Calculated properties

| compound | symmetry | theory | result |
|---|---|---|---|
| As1 Ce1 N1 Rh1 | P4/nmm | DFT (r2SCAN) | imaginary part of the dielectric constant due to interband transitions at 3 eV 12; imaginary part of the dielectric constant due to interband transitions at 5 eV 5.7 |
| La3 Mg2 Sn4 | C2/m | DFT (r2SCAN) | imaginary part of the dielectric constant due to interband transitions at 0.5 eV 29; imaginary part of the dielectric constant due to interband transitions at 0.75 eV 31; imaginary part of the dielectric constant due to interband transitions at 1 eV 26; imaginary part of the dielectric constant due to interband transitions at 1.25 eV 23; imaginary part of the dielectric constant due to interband transitions at 1.5 eV 19; imaginary part of the dielectric constant due to interband transitions at 2 eV 20 |
| Al1 Cr1 Ir2 | I4/mmm | DFT (r2SCAN) | imaginary part of the dielectric constant due to interband transitions at 0.5 eV 35; imaginary part of the dielectric constant due to interband transitions at 0.75 eV 22; imaginary part of the dielectric constant due to interband transitions at 1 eV 22; imaginary part of the dielectric constant due to interband transitions at 1.25 eV 25; imaginary part of the dielectric constant due to interband transitions at 1.5 eV 28; imaginary part of the dielectric constant due to interband transitions at 2 eV 28 |
| Pt5 Rh2 Ti1 | Pbam | DFT (r2SCAN) | imaginary part of the dielectric constant due to interband transitions at 0.5 eV 167; imaginary part of the dielectric constant due to interband transitions at 0.75 eV 99; imaginary part of the dielectric constant due to interband transitions at 1 eV 69; imaginary part of the dielectric constant due to interband transitions at 1.25 eV 64; imaginary part of the dielectric constant due to interband transitions at 1.5 eV 56; imaginary part of the dielectric constant due to interband transitions at 2 eV 40 |